Crystal, Symmetry, Case, Functional, Remark, Result
AsSeCl, P63mc, "2D sheet, 3 layers", r2SCAN+D4, doubtful, workfunction 7.02 eV
Ir2Ni3Pt9Ag2, I4/mmm, -, PET-OMat-S (machine-learned potential), -, enthalpy of formation 0.02 eV per atom
rock-salt gallium monotelluride, -, -, r2SCAN meta-GGA, -, lattice constant a 5.865 Å
9R-barium ruthenium trioxide, R-3m, "antimony atom occupying a ruthenium lattice site (Sb_{Ru}) (site 1 of 2), 1 in 6", DFT-LDA, -, mean density of states in a window of roughly ±0.4 eV centred on E_F 0.526 states/eV per atom